First-principles data

Calculations on the (11-20) surface of Mg2CdZnTe4 in R3m (4.5 Å film) with GGA-PBEsol yield an electron affinity of 3.20 eV. Calculations on a Cu_{Ti} center in C15 Co₂Ti in Fd3̄m (1 of 8 replaced) with LDA (remark: doubtful: it includes the strain energy of another functional's geometry) yield a substitution energy of 1.32 eV.